{"compound": "O₉V₃Zr", "space_group": "Cc", "method": "r2SCAN+U", "density [g/cm³]": 2.92, "energy above competing phases [meV/atom]": 50}
{"compound": "Al₂B₆Co₂₁", "space_group": "Fm-3m", "method": "DFT (r2SCAN)", "density [g/cm³]": 8.04, "energy above competing phases [meV/atom]": 32, "cohesive energy [eV/atom]": 5.11, "states at Fermi level [per eV per atom]": 0.84}